Simulation summary

* free monolayer of h-BN, one impact of a neutral 15 eV Ar atom, incident along the normal, on a line that passes 0.71 Å from B at the top and 0.73 Å from N at the top, slab at 0 K, at the moment of the greatest force on the projectile: r²SCAN molecular dynamics (remark: one trajectory, not a mean) force felt by the impacting particle 16.9 eV/Å, projectile distance to the closest boron atom 1.70 Å, depth z of the projectile (z = 0 at the topmost host atom, z > 0 below) -1.39 Å, projectile KE 4.23 eV
* Cl-modified Si(100) (10.2 Cl nm⁻² added to the bare p(2×2) buckled-dimer reconstruction), one impact of a neutral 25 eV Kr atom, normal incidence, impact parameter 1.55 Å to Cl (0.7 Å below the top) and 1.81 Å to another Cl (1.9 Å below the top), slab at 0 K, at the instant of peak force on the projectile: r²SCAN molecular dynamics (remark: one trajectory, not a mean) force felt by the impacting particle 12.5 eV/Å, projectile distance to the closest chlorine atom 2.12 Å, depth z of the projectile (z = 0 at the topmost host atom, z > 0 below) -0.38 Å, projectile KE 18.72 eV